| compound | symmetry | system | theory | remark | result |
|---|---|---|---|---|---|
| α-aluminium oxide | - | complex of aluminum-site magnesium and oxygen-site nitrogen, in its lowest form at each charge | r2SCAN | the supercell may bias an open shell's anisotropy; not checked against measurements | lowest principal value of the elastic dipole (positive if it expands the crystal) (charge -1, Fermi level at the valence band top) 3.9 eV; middle principal value of the elastic dipole (positive if it expands the crystal) (charge -1, Fermi level at the valence band top) 14.5 eV; highest principal value of the elastic dipole (positive if it expands the crystal) (charge -1, Fermi level at the valence band top) 15.3 eV |
| m-hafnium dioxide | - | complex of hafnium-site lutetium and hafnium-site tantalum, in its lowest form at each charge | r2SCAN | the supercell may bias an open shell's anisotropy; not checked against measurements | lowest principal value of the elastic dipole (positive if it expands the crystal) (charge -1, Fermi level at the valence band top) 2.1 eV; middle principal value of the elastic dipole (positive if it expands the crystal) (charge -1, Fermi level at the valence band top) 2.9 eV; highest principal value of the elastic dipole (positive if it expands the crystal) (charge -1, Fermi level at the valence band top) 7.4 eV |
| monoclinic ZrO2 | P21/c | Mg on Zr's site next to N on O's site, in its lowest form at each charge | r2SCAN | the supercell may bias an open shell's anisotropy; not checked against measurements | lowest principal value of the elastic dipole (positive if it expands the crystal) (charge +2, Fermi level at the valence band top) 1.7 eV; middle principal value of the elastic dipole (positive if it expands the crystal) (charge +2, Fermi level at the valence band top) 7.3 eV; highest principal value of the elastic dipole (positive if it expands the crystal) (charge +2, Fermi level at the valence band top) 9.2 eV |
| wurtzite aluminum nitride | P63mc, No. 186 | complex of nitrogen-site carbon and nitrogen-site carbon, in its lowest form at each charge | r2SCAN | the spin is unsure; not checked against measurements | lowest principal value of the elastic dipole (positive if it expands the crystal) (charge +2, Fermi level at the valence band top) 7.9 eV; middle principal value of the elastic dipole (positive if it expands the crystal) (charge +2, Fermi level at the valence band top) 12.8 eV; highest principal value of the elastic dipole (positive if it expands the crystal) (charge +2, Fermi level at the valence band top) 24.1 eV |